Calculated properties

Crystal	Space group	Case	Method	Remark	Formation energy [eV]
Hf₅Nb₃CN₇	Pm	neutral C self-interstitial, 32-site supercell, all Δμ = 0 relative to the elemental phases	r2SCAN+SOC	doubtful: it includes the strain energy of another functional's geometry	4.65
Ba₃Sc₂ZrO₉	P-3m1	neutral vacant Ba site (site 1 of 2), 30-site supercell, all Δμ = 0 relative to the elemental phases	PBEsol	-	9.50
ZrTiTe4	P2/m	neutral Zr-on-Ti antisite, 24-atom cell, from the pure elements	HSE06+D3(BJ)	doubtful: it includes the strain energy of another functional's geometry	-0.90
Cs₂TeCl₄I₂	I4/mmm	neutral I antisite on the Te site, 36-site supercell, all Δμ = 0 relative to the elemental phases	LDA	doubtful: it includes the strain energy of another functional's geometry	1.94
W₂MoCrN₄	P-6m2	neutral vacant N site (next to 3 Cr and 3 W), 32-site supercell, all Δμ = 0 relative to the elemental phases	PBEsol	-	1.21
Au₄In₃Sb	I4/mmm	neutral vacant Au site (next to 5 In and 1 Sb), 32-site supercell, all Δμ = 0 relative to the elemental phases	PET-MAD-S 1.6 (machine-learned potential)	-	0.54
Pt₂Cu₃	Pm	neutral N interstitial, 30-atom host supercell, Cu-rich regime	r2SCAN	-	2.45
InGa₃Al₃Sb₇	Imm2	neutral Al antisite on the Ga site (site 3 of 3), 28-site supercell, all Δμ = 0 relative to the elemental phases	HSE06	doubtful: it includes the strain energy of another functional's geometry	-0.09